Calculated properties

At the B3LYP-D4/C-PCM with no outer waters level, [Pd(C2H7NO)(H2O)2]2+ in water (square planar, singlet, ligand bound by 1 alcohol OH and 1 amine N, protonated at coordinated alcohol O; ligand, in any protonation state: ethanolamine) shows a d(Pd–N_amine) of 2.014 Å, a bond length from Pd to the ligand's alcohol OH of 2.047 Å, a shortest Pd–Ow bond distance of 2.057 Å and a length of the longest palladium–water bond of 2.088 Å.

At the B3LYP-D4/C-PCM with no outer waters level, aqueous [Pd(C2H8N2)(H2O)2]²⁺ (square planar, singlet, ligand bound by 2 amine N; ligand, in any protonation state: ethylenediamine) shows a d(Pd–N_amine) of 2.026 Å and a length of the Pd–O(aqua) bond of 2.096 Å.